First-principles data

Crystal, Symmetry, Case, Theory, Remark, Result, experimental value
wurtzite GaP, P63mc, "(11-20) surface, 3.8 Å film", DFT (PBE), -, electron affinity 3.66 eV, GaP (F-43m): electron affinity 4 eV (300 K)
KScO2(11-20) slab, R-3m, d_slab = 9.6 Å, DFT (r2SCAN), -, electron affinity 0.74 eV, -
HfGe2SiO8, Cmmm, "point defect V_O⁰ (next to 2 Ge and 1 Si), 24-site supercell, all Δμ = 0 relative to the elemental phases", DFT (PBEsol), -, formation energy 4.32 eV, -
TiBr2Cl2, C2, -, MACE-MPA-0 (machine-learned potential), doubtful: it includes the strain energy of another functional's geometry, formation energy -1.50 eV/atom, -